Simulation summary

GaBr2 (digallium tetrabromide) (Pnna, orthorhombic), (001) facet, terminated by 2 Br, with GaBr2 beneath by r²SCAN+rVV10 → tensile surface stress averaged over directions 0.0 N/m
TaTe4 (tantalum tetratelluride) (P4/mcc, tetragonal), (100) facet, Te-terminated, with Te and Ta beneath by r²SCAN+rVV10 → tensile surface stress averaged over directions 0.7 N/m
Ba2InIrO6(001) surface (C2/m, monoclinic), terminated by a half-occupied layer of In, with O beneath by r2SCAN → tensile surface stress averaged over directions 0.3 N/m
CrGe (chromium monogermanide) (P213, cubic), (110) facet, Ge-terminated, with CrGe beneath by r2SCAN → tensile surface stress averaged over directions 0.7 N/m